Computed values

We ran GFN1-xTB (tight binding) on orthorhombic Ge$_{3}$Si$_{7}$ (Imm2) (+3% biaxial strain in (001), no Poisson relaxation) and found that its theoretical band gap is 0.43 eV. Experiment gives Si0.7Ge0.3 (alloy, amorphous) an optical gap of 1.5 eV (film, hydrogenated (a-SiGe:H), Tauc plot).
When orthorhombic Si$_{3}$Ge$_{2}$Sn (Imm2) (-1% equibiaxial strain in (001)) is calculated with PET-OMat-S (machine-learned potential), the volume is 23.5 Å³/atom.
When monoclinic Y$_{2}$HfTiO$_{7}$ (Cm) (+0.5% equibiaxial strain in (100)) is calculated with PET-OMAD-S (machine-learned potential), the energy relative to the unstrained cell is 0.265 meV/atom and the mean in-plane stress, positive in tension is 0.576 GPa.
When trigonal Cd$_{2}$STe (P3m1) is calculated with LDA (remark: without LO-TO splitting), the highest zone-center phonon frequency is 266 cm-1.